Computed values

[optB88-vdW//rev-vdW-DF2] reaction HfH(cyclo[CCHCHCHCH])(NH)Cl* → HfH(NH)Cl* + cyclo[CCHCHCHCH]* on Hf/N-terminated HfN(100) (remark: the same calculation in rev-vdW-DF2 missed its lab check; the saddle has no imaginary mode on a rigid slab; an earlier saddle may be higher): barrier height from the adsorbed reactant to the transition state = 1.07 eV